Calculated properties

- RbO (space group P-62m), on the lattice of KO: PBEsol minimum optical phonon frequency ω_min at the Γ point (imaginary modes negative) 54.75 cm-1, mean high-frequency relative permittivity 3.033, long-wavelength index of refraction (isotropic average) 1.742, double refraction (ne − no) 0.068
- Ge1 Hg1 Nd2 O6 (space group P4/mmm): MACE-MPA-0 (machine-learned potential) minimum optical phonon frequency ω_min at the Γ point (imaginary modes negative) -283.5 cm-1
- NaTaS3 (sodium tantalum sulfide) (space group R3c): r²SCAN minimum optical phonon frequency ω_min at the Γ point (imaginary modes negative) 69.97 cm-1, mean high-frequency relative permittivity 9.923, long-wavelength index of refraction (isotropic average) 3.150
- AlB2-type HfB2, +2.4% biaxial (0001) strain at constant perpendicular cell length: PW91 minimum optical phonon frequency ω_min at the Γ point (imaginary modes negative) 410.3 cm-1
- C1 Ge1 (space group P6_3/mmc), under an applied pressure of 1.5 GPa: GFN1-xTB (tight binding) minimum optical phonon frequency ω_min at the Γ point (imaginary modes negative) 26.72 cm-1
- Cd1 Hg3 S3 Te1 (space group P3m1): Stillinger-Weber (force field) minimum optical phonon frequency ω_min at the Γ point (imaginary modes negative) 33.70 cm-1
- KMgP (space group P4/nmm): r²SCAN minimum optical phonon frequency ω_min at the Γ point (imaginary modes negative) 108.5 cm-1
- SrCaF4 (strontium calcium fluoride) (space group R-3m): PBEsol minimum optical phonon frequency ω_min at the Γ point (imaginary modes negative) 115.4 cm-1, mean high-frequency relative permittivity 2.301, long-wavelength index of refraction (isotropic average) 1.517, double refraction (ne − no) 0.000
- Al4 S1 Se3 (space group P3m1): PET-MAD-S 1.6+D3(BJ) (machine-learned potential) minimum optical phonon frequency ω_min at the Γ point (imaginary modes negative) 21.62 cm-1
- Ruddlesden-Popper Sr2SnO4 (space group I4/mmm), +2.4% biaxial strain in the (100) plane, other dimensions held: SevenNet-0 (machine-learned potential) minimum optical phonon frequency ω_min at the Γ point (imaginary modes negative) 42.48 cm-1
- intermetallic MnCo3 (space group P4/mmm): PET-OMat-S (machine-learned potential) minimum optical phonon frequency ω_min at the Γ point (imaginary modes negative) 190.2 cm-1
- α-Co: LDA minimum optical phonon frequency ω_min at the Γ point (imaginary modes negative) 171.6 cm-1
- wurtzite InP, under biaxial strain of -1% in the (0001) plane: Vashishta (force field) minimum optical phonon frequency ω_min at the Γ point (imaginary modes negative) 76.73 cm-1
- Ca2Cd3As3 (calcium cadmium arsenide) (space group P4mm): SevenNet-0 (machine-learned potential) (remark: doubtful: it relaxed to a cell whose proportions differ from the given one's by over 8%) minimum optical phonon frequency ω_min at the Γ point (imaginary modes negative) -118.0 cm-1
- ZrSe2 (zirconium selenide) (space group P-3m1): LDA minimum optical phonon frequency ω_min at the Γ point (imaginary modes negative) 103.8 cm-1
- Sr2HfTiO6 (strontium hafnium titanium oxide) (space group C2/m): MACE-MPA-0 (machine-learned potential) minimum optical phonon frequency ω_min at the Γ point (imaginary modes negative) 55.92 cm-1